Calculated properties

Formula, Symmetry, Case, Functional, Average Bi 4f7/2 binding energy in the initial-state approximation [eV], Initial-state ΔE_B of Bi 4f7/2 (max − min over sites) [eV]
Bi3InSe6, R3m, element: Bi, "r²SCAN, initial state alone", 157.42, 0.12